DFT results

We ran rev-vdW-DF2 on an ordered monolayer of the carboxylic acid C12H25NO2 (R-COOH → RCOO* + ½ H2, R = 11-aminoundecyl) on bare TiN(100) (4.48 molecules per nm², 2 per cell) and found that its n(gauche) for the tail bonds is 0 per cell, its mean number of adsorbate–substrate bonds is 2 per molecule and its mean O_ads–Ti_surf bond length is 2.08 Å.